Computed values

gas-phase reaction WO2(NH2)Cl + NH3 → WO2(NH2)2 + HCl
functional: ωB97X-D3(BJ)
ΔS‡(298 K, 1 bar) relative to separated reactants on the singlet surface: -148.5 J/(mol K)
ZPE contribution to ΔH‡ relative to the separated reactants on the singlet surface: -5.6 kJ mol⁻¹

the gas-phase reaction Ti(C5Me5)H(OMe)2 → Ti(C5Me5)(OMe) + MeOH
functional: PBE0-D3(BJ)
remark: not checked against measurements; the saddle lies below the separated products; the products need a change of spin
one-step entropy change on activation at 298 K and 1 bar: 7 J/(mol K)

gas-phase reaction Ta(CH3)3Cl2 + HI → Ta(CH3)2Cl2I + CH4
functional: ωB97X-D3(BJ)
ΔS‡(298 K, 1 bar) relative to separated reactants on the singlet surface: -157.8 J/(mol K)
ZPE contribution to ΔH‡ relative to the separated reactants on the singlet surface: 5.7 kJ mol⁻¹

bimolecular gas-phase exchange TaCl5 + GeH4 → TaHCl4 + GeH3Cl
functional: ωB97X-D3(BJ)
ΔS‡(298 K, 1 bar) relative to separated reactants on the singlet surface: -136.6 J/(mol K)
ZPE contribution to ΔH‡ relative to the separated reactants on the singlet surface: 6.3 kJ mol⁻¹